DFT results

| formula | symmetry | method | result |
|---|---|---|---|
| La6GeSe5 | #12 | r2SCAN+rVV10 | centroid of the occupied Ge 4p PDOS (E_F = 0) -1.68 eV; Se 4p electron count per atom (filled states) 4.5; centroid of the occupied Se 4p PDOS (E_F = 0) -4.32 eV |
| SrGeRuO6 | #163 | r2SCAN shifted to the HSE06 gap | n_o(589 nm) 2.52; refractive index along the c axis at 589 nm 2.26 |
| HfV8W3 | P3m1 | r²SCAN | mean atomic volume 14.5 Å³/atom |
| Sc2TeSe | #160 | r²SCAN | second-order elastic constant C11 129 GPa; second-order elastic constant C12 41.3 GPa; second-order elastic constant C13 55.5 GPa; second-order elastic constant C33 144 GPa; second-order elastic constant C44 56.4 GPa; second-order elastic constant C14 -10.5 GPa |
| orthorhombic silver gallium sulfide | - | r2SCAN shifted to the HSE06 gap | computed offset of the absorption onset above the band gap 0.11 eV; direct-transition absorption onset at α = 10 × 10⁴ cm⁻¹ 3.71 eV; α at 589 nm (direct transitions only) 0.00 per μm; ideal solar conversion efficiency of a 0.5 micron thick PV cell without phonon-assisted absorption 12.6 % |
| Ba2MgP2 | #36 | r2SCAN+rVV10 | a-axis hole mass m_h,a 0.45 mₑ; m_h* along b 1.4 mₑ; m_h* along c 1.5 mₑ |
| Rh2MnIn | #123 | r2SCAN+SOC | MAE per unit volume -0.26 MJ/m³; magnetocrystalline energy -0.099 meV per magnetic atom; spin-only saturation magnetization μ₀M_s 0.89 T |
| RaOsF6 | R-3m | r²SCAN | local magnetic moment on Os 1.03 Bohr magnetons; local magnetic moment on F 0.06 Bohr magnetons |